First-principles data

1. the gas-phase ion-pair formation e⁻ + SbH2(NHtBu) → SbH(NHtBu)⁺ + H⁻ + e⁻: B2GP-PLYP-D3(BJ)//ωB97X-D3(BJ) (remark: not checked against measurements) thermochemical threshold energy at 0 K 8.65 eV
2. ruthenium(IV) oxide (RuO<sub>2</sub>) (space group #136), interstitial Cl atom, lowest-energy site, Cl kicks out O and occupies its site, Cl coordinated by 3 Ru and 8 O, host O displaced off-lattice, Cl referenced to gas-phase Cl<sub>2</sub>: r2SCAN (remark: not checked against measurements; run without spin, though r2SCAN would give the crystal moments) solution energy (without zero-point energy) 5.16 eV, solution energy (with zero-point energy) 5.21 eV
3. ordered In<sub>0.25</sub>Al<sub>0.75</sub>As (space group #215), Hf substitutional on In, ordered phase of the alloy: DD-RSH-CAM (remark: this method missed its lab check on levels) zero phonon line (hole capture at charge 0) 1.73 eV, relaxation energy (hole capture at charge 0) 0.10 eV, emission peak if radiative (hole capture at charge 0) 1.63 eV, emission width at 300 K (hole capture at charge 0) 0.17 eV
4. N on O's site with added H near the interface of amorphous HfO2 on amorphous In2O3, 0.6 Å into the amorphous In2O3 from interface 1: HSE06 (remark: one site in one model; includes a wider rearrangement of the stack; not checked against measurements) binding energy (positive if bound) relative to a free H atom (charge +2 before and after) 3.49 eV
5. lanthanum in place of an ruthenium atom in amorphous Ru<sub>37</sub>Ta<sub>37</sub>N<sub>26</sub>, mean across local environments, one per site: r2SCAN (remark: not checked against measurements; a learned potential made the glass; only 2 sites gave a value) substitution energy (against bulk La and bulk Ru) 1.87 eV
6. bixbyite indium(III) oxide (space group #206), Ga–Al defect pair (Ga<sub>In</sub>–Al<sub>In</sub>), charge +1, spin 1/2, on the In site with 6 O at a mean 2.18 Å and the In site with 6 O at a mean 2.19 Å, about C1 symmetry, nucleus: O with 1 Al at 1.96 Å and 2 In at 2.22 to 2.35 Å, with the most spin: r2SCAN on HSE06 geometries (remark: in a test radical the isotropic part was over 25% off the all-electron value) isotropic ¹⁷O hyperfine coupling a -89.8 MHz, axial ¹⁷O hyperfine coupling b (A∥ = a + 2b) -109 MHz
7. amorphous Ga-Zn oxide (Ga:Zn = 1:2), Ga atom (neighbours O at 1.82, 1.88 and 1.88 Å; H at 1.59 Å; nearest metal Zn at 2.82 Å; 1.59 Å from the defect) at interstitial H (charge -1; as H on metal; nearest metals Ga at 1.6 Å, Zn at 1.7 Å, Zn at 2.8 Å, Ga at 3.1 Å and Zn at 3.4 Å): r2SCAN (remark: not checked against measurements; a learned potential made the glass; usually not the lowest form at this charge; includes a lasting rearrangement of the glass; without the cell's charged background, about 0.2 eV higher per unit of positive charge; with the core hole its sign may differ) initial-state Ga 1s binding-energy shift (relative to its element's mean in the defect-free film) 0.09 eV, initial-state Ga 1s binding-energy shift (relative to the same atom without the defect) -0.20 eV
8. AlP (F-43m) with Si on 6.25% of the P sites (1.5×10²¹ cm⁻³), periodic array of neutral dopants, at the undoped r2SCAN lattice, no spin-orbit coupling: HSE06 on r2SCAN geometries (remark: not checked against measurements; its carriers are neither clearly free nor bound; the valence band edge is ill-defined) calculated mean energy of the impurity band in the gap (above the valence band edge) 0.09 eV, calculated bottom of the impurity band in the gap (above the valence band edge) -0.16 eV, calculated top of the impurity band in the gap (above the valence band edge) 0.43 eV, filling of the impurity band in the gap 83 %, share on Si of the impurity band in the gap 23 %, share on Si's neighbors of the impurity band in the gap 18 %
9. RhSi (space group Pnma), interstitial C, most stable site, C taken from diamond: PBEsol on rescaled r2SCAN geometries (remark: not checked against measurements) solution energy (without zero-point energy) 3.33 eV
10. aqueous-phase conversion of [Ru(C<sub>2</sub>HO<sub>4</sub>)(H<sub>2</sub>O)<sub>5</sub>]⁺ to [Ru(C<sub>2</sub>O<sub>4</sub>)(H<sub>2</sub>O)<sub>4</sub>] with release of H<sub>2</sub>O and H⁺, ligand, in any protonation state: oxalate: PBE0-D3(BJ)/SMD//B3LYP-D4 with no outer waters and a literature proton hydration energy (remark: the same calculation in ωB97M-V/SMD missed its lab check; the method's mean absolute error on like measurements is 4.1 log units) pKa at 25 °C 0.0
11. hexagonal lanthana, H–Sr defect pair (H<sub>i</sub>–Sr<sub>La</sub>), charge -1, spin 1/2, about Cs symmetry, nucleus: O with 4 La at 2.34 to 2.45 Å and 1 H at 2.50 Å, 2.5 Å from the atom with the most spin, mean of 3 alike: r2SCAN on HSE06 geometries (remark: this charge is never the stable one; in a test radical the isotropic part was over 25% off the all-electron value) isotropic ¹⁷O hyperfine coupling a -12.5 MHz, axial ¹⁷O hyperfine coupling b (A∥ = a + 2b) -9.07 MHz
12. HfS2 (P-3m1) with As on 5.56% of the S sites (1.7×10²¹ cm⁻³), bulk layered crystal, periodic array of neutral dopants, at the undoped r2SCAN+rVV10 lattice, no spin-orbit coupling: LAK on r2SCAN+rVV10 geometries (remark: not checked against measurements; its carriers are neither clearly free nor bound; the valence band edge is ill-defined) calculated mean energy of the second-lowest minority-spin impurity band in the gap (above the valence band edge) 0.68 eV, calculated bottom of the second-lowest minority-spin impurity band in the gap (above the valence band edge) 0.18 eV, calculated top of the second-lowest minority-spin impurity band in the gap (above the valence band edge) 1.08 eV, filling of the second-lowest minority-spin impurity band in the gap 6 %, share on As of the second-lowest minority-spin impurity band in the gap 34 %, share on As's neighbors of the second-lowest minority-spin impurity band in the gap 28 %